Simulation summary

PbGeP2 (R3m) was studied in PBE+D3(BJ) (remark: doubtful: the gap is so narrow that the bands may be crossed or inverted), where its calculated band gap equals 0.08 eV.